Computed values

Calculations on the (100) surface of HfIr2In (I4/mmm) (8.6 Å film) with optB88-vdW (remark: doubtful: it includes the strain energy of another functional's geometry) yield a surface energy of 2.0 J/m2. Calculations on a (110) slab of Ag₄Al (No. 87) (9.0 Å slab) with HISS (remark: doubtful: it includes the strain energy of another functional's geometry) yield a surface energy of 1.1 J/m2.